Computed values

We ran DD-PBE0 on HSE06 geometries on the N_i–Mn_Ga center in GaN (charge 0, spin 5/2, about C1 symmetry, nucleus: Ga with 4 N at 1.91 to 1.98 Å, 3.36 Å from the atom with the most spin) (remark: a state with opposed spins is lower; not HSE06's ground state; the isotropic part lacks core polarization) and found that its isotropic ⁶⁹Ga hyperfine coupling a is 30.9 MHz and its axial ⁶⁹Ga hyperfine coupling b (A∥ = a + 2b) is 4.25 MHz.